Crystal  Space group  Method  Result
HfO2  Pca21  r²SCAN  stiffness coefficient c<sub>44</sub> 97.2 GPa; stiffness coefficient c<sub>55</sub> 93.7 GPa; stiffness coefficient c<sub>66</sub> 137 GPa
TaCoZn  Cmcm  r²SCAN  stiffness coefficient c<sub>11</sub> 296 GPa; stiffness coefficient c<sub>12</sub> 181 GPa; stiffness coefficient c<sub>13</sub> 146 GPa; stiffness coefficient c<sub>22</sub> 262 GPa; stiffness coefficient c<sub>23</sub> 172 GPa; stiffness coefficient c<sub>33</sub> 332 GPa